SG4 gives Sc4RhCu2In in R-3m a density of states N(E) averaged over approximately EF ± 0.2 eV of 0.672 states/eV per atom.
hybrid DFT (HSE06) predicts that ZnCoSe2 in P-4m2 (remark: not the ground state; doubtful) has a calculated energy band gap of 1.06 eV.
Experiment gives unstrained Li3N (P6/mmm) a refractive index of 2.12 (at 589 nm). DFT-LDA predicts that Li3N in P6/mmm (-2.4% biaxial strain in the (0001) plane) has an average ε∞ of 5.799 and a n_avg (long-wavelength limit, mean over directions) of 2.408.
HSEsol predicts that Au4Ti in I4/m (ε_biax = +2% in the (001) plane, all other strains zero) (remark: doubtful: the average over energy may be far from the value at the Fermi level itself, and can even change the other way) has a density of states N(E) averaged over approximately EF ± 0.2 eV of 0.327 states/eV per atom.
MS1 predicts that AgPt in R-3m (under biaxial strain of +1% in the (0001) plane) has an atomic volume of 15.8 Å^3/atom.
DFT (PBEsol) gives NiSr3N2O in P4/mmm a largest on-site spin moment of 0.929 Bohr magnetons.
hybrid DFT (HSE06) predicts that PbPdTi in F-43m has an atomic volume of 20.3 Å^3/atom.
DFT-LDA gives Ge2TeSe in P4/mmm (-0.5% uniaxial strain along [110]) an atomic volume of 22.9 Å^3/atom.
DFT (PBEsol) predicts that Co2ZrMg in Fm-3m (under biaxial strain of +4.5% in the (110) plane) has a calculated energy band gap of 0.00 eV.
hybrid DFT (HSE06) predicts that ScLaGeN2O2 in P3m1 has a calculated energy band gap of 2.63 eV.
hybrid DFT (HSE06) gives Ta3Y2S6 in R32 an atomic volume of 18.6 Å^3/atom.
MEAM (force field) gives Co2Fe3Mn2 in I4mm an elastic tensor component C44 of 76.84 GPa, a Hill-averaged Poisson ratio of 0.355, a longitudinal wave speed cL in a polycrystal of 5.530 km/s, a vt (polycrystal) of 2.618 km/s and a θD^el of 386.3 K.
DFT (PBEsol) predicts that NiMo2 in I4/mcm (under biaxial strain of +0.8% in the (001) plane) has a density of states N(E) averaged over approximately EF ± 0.2 eV of 1.052 states/eV per atom, an energy difference ΔE with respect to the unstrained lattice of 2.183 meV per atom and a half-trace of the in-plane stress tensor (compression negative) of 3.332 GPa.
SG4 predicts that Ir2Ga2Ge in P-3m1 (remark: doubtful: it relaxed to a cell whose proportions differ from the given one's by over 8%) has a density of states N(E) averaged over approximately EF ± 0.2 eV of 0.494 states/eV per atom.
DFT (PBEsol) gives Al6CuRu2 in C2/c a longitudinal wave speed cL in a polycrystal of 5.731 km/s, a vt (polycrystal) of 2.583 km/s and a θD^el of 341.8 K.
DFT (PBEsol) gives NbZnLaBaO6 in P1 (-3% [001] uniaxial strain) a maximum first-shell bond length around barium of 3.173 Å and a mean lateral strain ε_lat of 1.122 %.
DFT (r2SCAN) gives Co3AlNi4 in P2/m (on the lattice of Co3CuNi4) a density of states N(E) averaged over approximately EF ± 0.2 eV of 0.890 states/eV per atom, a spin polarization near EF of -63.72 % and a largest on-site spin moment of 1.816 Bohr magnetons.
MS-B86bl gives RhZr3 in Pm-3n a ΔEf of -0.35 eV/atom.
DFT (r2SCAN) gives ScZrBi in I4/mmm (-1.5% biaxial strain in the (110) plane) a density of states N(E) averaged over approximately EF ± 0.2 eV of 1.020 states/eV per atom, an energy difference ΔE with respect to the unstrained lattice of 5.963 meV per atom and a half-trace of the in-plane stress tensor (compression negative) of -2.683 GPa.
AM05 gives ZnAuAgSiTe4 in I-4 (remark: without LO-TO splitting) a highest-frequency Γ mode without LO–TO splitting of 336 1/cm.
MGGAC gives Sb3AuO6 in P2/m a calculated minimum direct band gap of 0.958 eV.
hybrid DFT (HSE06) gives CsK2Au3C6 in C2/m (remark: doubtful) an effective mass of electrons of 0.42 mₑ.
PET-OMAD-S (machine-learned potential) predicts that CsCl-type AlIr (+0.75% [001] uniaxial strain) has an energy difference ΔE with respect to the unstrained lattice of 0.549 meV per atom and a uniaxial normal stress (compression negative) of 1.726 GPa.
hybrid DFT (HSE06) gives Cu3Pt4Mn2Fe3 in P2/m a calculated energy band gap of 0.00 eV.